Task: estimate the harmonic transition-state theory on optB88-vdW//rev-vdW-DF2 result for the reaction Ni(iPr-amd)* → Ni(CH3CH(CH3)NC(CH2)NCH(CH3)CH3)* + H* on Ni/Si-terminated NiSi(111) (iPr-amd: N,N'-diisopropylacetamidinate) (remark: the same calculation in rev-vdW-DF2 missed its lab check on barriers).
Answer: log10 of the forward rate constant in s⁻¹ (200 °C) -3.5, log10 of the forward rate constant in s⁻¹ (300 °C) -0.8, log10 of the forward rate constant in s⁻¹ (400 °C) 1.2 and log10 of the backward rate constant in s⁻¹ (300 °C, per site at unit coverages) -0.5

Q: What does transition-state theory on r2SCAN+rVV10 give for the reaction Ru(tmm)(CO)3 → Ru(tmm)(CO)2* + CO (Ru(tmm)(CO)3 = tricarbonyl(trimethylenemethane)ruthenium) at a full inhibitor layer of acetic acid (bound by AcOH + OH* → C2H3O2* + H2O; 3.4 per nm²), less one molecule per cell, on amorphous SiO2 with 4.1 OH per 100 Å² of surface (A = 1.45 nm², P = 10 Pa) (remark: not checked against measurements; one patch of a glass that a learned potential made; the slab has a lower form; with estimated vibrations)?
A: The log10 of the prefactor of the reaction from the adsorbed state in s⁻¹ (250 °C) is 11.9 and the log10 of the rate constant of the reaction from the adsorbed state in s⁻¹ (250 °C) is -5.8.

Q: What does transition-state theory on r2SCAN+rVV10 give for the reaction [C2H5O]* + Hf(NEtMe)4 → NEtMe* + [C2H5O]Hf(NEtMe)3 (Hf(NEtMe)4 = tetrakis(ethylmethylamido)hafnium) at a full inhibitor layer of ethanol (bound by EtOH → C2H5O* + ½ H2; 4.7 per nm²) on bare Cu(111) (1.48 nm² cell, gas at 10 Pa) (remark: not checked against measurements; a surface atom is drawn up, over an unknown barrier; from a constrained structure, not a true saddle; with estimated vibrations)?
A: The log10 of the net rate per site in s⁻¹, ignoring competing reactions (150 °C) is -11.0, the log10 of the net rate per site in s⁻¹, ignoring competing reactions (250 °C) is -9.6 and the log10 of the net rate per site in s⁻¹, ignoring competing reactions (350 °C) is -8.7.

Q: What does r2SCAN with spin–orbit coupling + Boltzmann transport give for MoPt in Pmma (remark: the same calculation in r2SCAN missed its lab check)?
A: The electron mean free path at 295 K, as ρλ over the phonon-limited resistivity (along a) is 4.94 nm, the electron mean free path at 295 K, as ρλ over the phonon-limited resistivity (along b) is 4.99 nm, the electron mean free path at 295 K, as ρλ over the phonon-limited resistivity (along c) is 5.04 nm, the current-weighted electron mean free path at 295 K (along a) is 5.43 nm, the current-weighted electron mean free path at 295 K (along b) is 6.24 nm and the current-weighted electron mean free path at 295 K (along c) is 6.10 nm.

Q: What does scalar-relativistic LDA give for an isolated neutral Na–Zn atom pair (lowest state found, E(AB) − E(A) − E(B)) (remark: not checked against measurements)?
A: The interaction energy (2.8 Å apart) is -0.204 eV.

Task: estimate the HSE06 result for a F interstitial next to a H interstitial in m-HfO2 (charge -1, spin 1/2, about C1 symmetry, nucleus: F with 3 Hf at 2.10 to 2.49 Å and 2 O at 2.25 Å, part of the defect, 3.45 Å from the atom with the most spin) (remark: this charge is never the stable one; in a test radical the isotropic part was over 25% off the all-electron value).
Answer: principal ¹⁹F hyperfine value (smallest in size) 1.43 MHz, principal ¹⁹F hyperfine value (middle in size) 1.50 MHz, principal ¹⁹F hyperfine value (largest in size) 8.99 MHz and core-polarization part of the isotropic ¹⁹F hyperfine coupling -0.85 MHz

Q: What does ωB97M-V/SMD//B3LYP-D4 give for the aq. reaction producing NH3 + SiF(OH)(NH2)2 from HF + Si(OH)(NH2)3 (un-ionized molecules at 1 M in pure water, without explicit solvation) (remark: checked against only a few measurements; the continuum hydrates HF too weakly)?
A: The Gibbs energy of reaction at 25 °C is -93.7 kJ/mol and the electronic energy of reaction is -90.4 kJ/mol.

Q: What does RPBE//rev-vdW-DF2 give for the reaction Ta(CH3)3(NH3)Cl2* → Ta(CH3)2(NH3)Cl2* + CH3* on N-terminated ε-TaN(10-11) (remark: this method puts whole depositions too far uphill)?
A: The reaction energy (each species adsorbed separately) is -1.59 eV.

Task: estimate the r2SCAN + transition-state theory result for O-site vacancy in amorphous quaternary In–Ga–Zn–O, In:Ga:Zn = 1:3:2 (mean value over the sites) (remark: a learned potential made the glass; not checked against measurements).
Answer: log10 of the lowest-barrier hop's rate per second (charge +2, the vacancy moves, at 100 °C) 4.8, log10 of the lowest-barrier hop's rate per second (charge +2, the vacancy moves, at 250 °C) 7.1 and log10 of the lowest-barrier hop's rate per second (charge +2, the vacancy moves, at 400 °C) 8.5

Q: What does ωB97M-V/C-PCM//B3LYP-D4 give for the aqueous cleavage of the Si-O bond of Si(OSi(OH)3)2F-OSi(OH)3 (a cluster model of SiO2) by HF (associative pathway, 3 additional explicit waters, etchant concentration 1 mol/L) (remark: this method missed its lab check)?
A: The Gibbs energy of the reactant complex relative to the separated reactants (25 °C) is 20.8 kJ/mol, the Gibbs energy of the first transition state relative to the separated reactants (Si-F forms and H transfer, 25 °C) is 63.2 kJ/mol, the Gibbs energy of the first intermediate relative to the separated reactants (adduct, 25 °C) is 44.9 kJ/mol, the Gibbs energy of the second transition state relative to the separated reactants (H transfer, 25 °C) is 51.3 kJ/mol, the Gibbs energy of the second intermediate relative to the separated reactants (adduct, 25 °C) is 42.4 kJ/mol and the Gibbs energy of the third transition state relative to the separated reactants (Si-O breaks, 25 °C) is 43.6 kJ/mol.

Q: What does r2SCAN+rVV10//rev-vdW-DF2 give for splitting of Ru(PF2)2(PF3)2* into co-products Ru(PF2)(PF3)2* and PF2* on the (0001) face of ruthenium (remark: the same calculation in rev-vdW-DF2 missed its lab check)?
A: The activation barrier from the adsorbed reactant is 0.26 eV.

Q: What does harmonic transition-state theory on r2SCAN+rVV10//rev-vdW-DF2 give for BF2(a) → BF(a) + F(a) on the Mo(321) surface with a preadsorbed boron density of 23.4 atoms/nm² (surface cell area 1.11 nm²) (remark: the same calculation in rev-vdW-DF2 missed its lab check on clean surfaces' barriers; the surface itself rearranges; the layer rearranges into a lower form than its reference; the layer has a lower arrangement that the search missed; the barrier may be too high, as the path starts above the reactants' lowest state)?
A: The log10 of the backward rate constant in s⁻¹ (300 °C, per site at unit coverages) is 5.3.

Task: estimate the r2SCAN result for an O atom (of a hydroxyl; neighbours Ga at 1.95 Å (which has 4 O), In at 2.31 Å (5 O), In at 2.37 Å (5 O); H at 0.983 Å; 0.98 Å from the defect) at interstitial H (charge +1; as a hydroxyl; nearest metals Ga at 2.4 Å, Ga at 2.6 Å, In at 2.7 Å, In at 2.8 Å and In at 2.8 Å) in amorphous-phase InGaZnO4 (remark: not checked against measurements; a learned potential made the glass; without the cell's charged background, about 0.2 eV higher per unit of positive charge; with the core hole its sign may differ).
Answer: initial-state O 1s binding-energy shift (relative to its element's mean in the defect-free film) 1.31 eV and initial-state O 1s binding-energy shift (relative to the same atom without the defect) 1.68 eV

Q: What does r2SCAN-D4//ωB97X-D3(BJ) give for the gas-phase dissociative electron attachment e⁻ + WOCl4 → WOCl3 + Cl⁻ (remark: not checked against measurements)?
A: The thermochemical threshold energy at 0 K is -0.42 eV.

Q: What does r2SCAN+rVV10 with HSE06 band edges give for a Li atom occupying a Mo lattice site in molybdenite (MoS2) in P63/mmc (growth conditions chosen to minimise the dopant's formation energy, chemical potentials of -2.27 eV (Li) and -2.97 eV (Mo) referenced to the elements) (remark: not checked against measurements)?
A: The formation energy with Fermi level at valence band top (charge +1) is 3.94 eV, the formation energy with Fermi level at valence band top (charge 0) is 3.87 eV, the formation energy with Fermi level at valence band top (charge -1) is 4.16 eV and the formation energy with Fermi level in mid gap is 3.42 eV.

Q: What does r2SCAN give for interstitial B at the Σ11 (113)[1-10] symmetric tilt grain boundary in L12 Al3Sc (solute coverage of 0.9 nm⁻²)?
A: The shortest B-Al distance is 2.18 Å, the shortest B-Sc distance is 2.72 Å, the Bader charge of the B solute is -3.70 e and the expansion normal to the boundary, relative to the clean one is -0.01 Å.

Q: What does PBEsol + defect scattering theory give for a C interstitial in AlPt in P213 (remark: not checked against measurements; only the initial slope, as a whole at.% may add far less; may not be converged with the cell's size)?
A: The residual resistivity in the dilute limit is 144 μΩ cm per at.%.

Q: What does r2SCAN give for an isolated 0.59 nm thick (101) slab of MoSi2 in I4/mmm (6-atomic-layer slab, Si-terminated on both sides, unrelaxed spacing of 0.99 Å to the subsurface Mo layer, ordered Cl adlayer of 7.4 atoms/nm² on the top surface) (remark: not checked against measurements; the adsorbed atoms are so close that they probably repel and overlap)?
A: The adsorption energy per Cl atom (against ½ Cl2, negative if bound, without zero-point energy) is -2.47 eV.

Task: estimate the r2SCAN+rVV10 result for CF2 adsorption on Si(100)-2×1 with a single H on each atom of every dimer (coverage 0.85 per nm², reacted: CHF2 (with H from the surface, on Si)) (remark: not checked against measurements; other products may be lower).
Answer: reactive adsorption energy from the gas (negative if exothermic) -2.75 eV

Task: estimate the r2SCAN with semicore states result for a Ga atom (bonded to 6 O at 1.90 to 2.14 Å) in amorphous In-Ga mixed oxide with a molar In-to-Ga ratio of 2:1 (non-defective cell, melt-quench realization 2) (remark: such values missed their lab check; a learned potential made the glass).
Answer: quadrupole coupling C_Q of ⁷¹Ga 25.2 MHz

Task: estimate the HSE06 (partly with r2SCAN force constants) + T-matrix and Boltzmann transport result for a Sn atom occupying an Al lattice site in cubic AlAs (defect charge +1, carrier-phonon scattering not included) (remark: the same calculation in r2SCAN missed its lab check on dopants that give free carriers; the defect's scattering is probably a little low).
Answer: lattice thermal conductivity at 300 K (1e17 defects/cm³) 99.7 W/(m K), lattice thermal conductivity at 300 K (1e18 defects/cm³) 96.7 W/(m K), lattice thermal conductivity at 300 K (1e19 defects/cm³) 78.5 W/(m K), lattice thermal conductivity at 300 K (1e20 defects/cm³) 39.6 W/(m K) and lattice thermal conductivity at 300 K (1e21 defects/cm³) 14.3 W/(m K)

Q: What does r2SCAN+rVV10 give for a freestanding (100)-oriented ZrO2 thin film 6 cation layers thick, cut from the ferroelectric orthorhombic Pca2_1 phase (polar axis along c, 2 HCl adsorbed on each surface per 26 Å² cell) (remark: not checked against measurements; sensitive to the arrangement of H; the k-mesh can miss a band edge)?
A: The ionisation energy (mean of both faces) is 8.00 eV, the electron affinity (mean of both faces) is 4.43 eV and the calculated band gap (counting any surface states) is 3.57 eV.

Task: estimate the HISS result for a complex of a Zn vacancy and added H near the a-HfO2/a-InGaZn4O7 heterointerface (at a depth of 2.2 Å in amorphous InGaZn4O7 from interface 1) (remark: one site in one model; a metastable level in HSE06; the passivant doesn't stay bonded at the defect; the defect moves or rebonds away from this site; includes a wider rearrangement of the stack; its depth differs with its charge; the same calculation in HSE06 missed its lab check).
Answer: transition level above valence band of amorphous InGaZn4O7 (+1/-1) 1.71 eV

Q: What does r2SCAN+rVV10 give for the reaction Mn(NH3)* + NH3(g) → Mn(NH3)2* at a top Mn atom (originally bonded to 5 Cl) on MnCl2(10-14) (1.58 nm² cell) (remark: not checked against measurements)?
A: The reaction energy of the ligand's uptake is -0.76 eV.